Computed values

Calculations on the 13 O atoms (those within 4 Å of the defect) at an O vacancy holding one H (charge +1; as H on metal; the missing O was bonded to 1 In, 1 Ga and 2 Zn; nearest metals Zn at 1.8 Å, In at 2.2 Å, Zn at 2.3 Å, Zn at 3.0 Å and Ga at 3.1 Å) in non-crystalline InGaZnO4 formed by cooling at 3 kelvin per picosecond with r2SCAN meta-GGA (remark: not checked against measurements; a learned potential made the glass; without the cell's charged background, about 0.2 eV higher per unit of positive charge) yield a mean initial-state O 1s binding-energy shift (relative to the same atoms without the defect) of -0.03 eV.